Simulation summary

Crystal	Space group	System	Theory	Volume strain ε$_V$ under 42% applied shear strain [%]	Volume strain ε$_V$ under 45.5% applied shear strain [%]	Volume strain ε$_V$ under 49% applied shear strain [%]
AlAs	F$\bar{4}$3m, No. 216	under (111)[11$\bar{2}$] shear, all other stress components relaxed	DFT (r2SCAN)	-6.5	-7.7	-9.0